Calculated properties

r²SCAN gives ZrN in Fm-3m ([111] tensile test under a steady hydrostatic tensile preload of 2 GPa, otherwise free to deform, stress and strain zeroed after preloading) (remark: past the first instability in r2SCAN) a separation of the zirconium–nitrogen neighbours most extended by the load at 50% applied tensile strain of 2.679 angstrom.